DFT results

crystal & system & theory & remark & result \\
\hline
bond scission of adsorbed HCO that gives CO* and H* on rhodium (111) & - & harmonic transition-state theory on rev-vdW-DF2 & this method missed its lab check on barriers & log10 k_fwd (s⁻¹) at 200 °C 10.3; log10 k_fwd (s⁻¹) at 300 °C 10.8; log10 k_fwd (s⁻¹) at 400 °C 11.2; base-10 logarithm of the per-site reverse rate constant in s⁻¹ at 300 °C and unit coverages 0.1 \\
adsorbate-free Cu(111) surface & ordered monolayer of the phosphonic acid C6H7O3P (R-PO(OH)2 → RPO3* + H2, R = phenyl), 5.21 molecules per nm², 2 per cell & rev-vdW-DF2 & not checked against measurements & work function of the unfunctionalized surface 5.07 eV \\